Al2TeS2(100) slab (I4_1md, #109); r2SCAN meta-GGA; surface energy 0.59 J/m2
CaMnFeGe2 (calcium manganese iron germanide) (P4/nmm, #129), (104) face; r2SCAN meta-GGA (remark: perhaps lowered by a distortion); surface energy 1.18 J/m2
Ta6AlSb (tantalum aluminum antimonide) (Pm-3, #200), (221) face; DFT (PBEsol); surface energy 2.20 J/m2
Nb4FeP (niobium iron phosphide) (P4/nbm, #125), (111) face; r2SCAN meta-GGA; surface energy 2.65 J/m2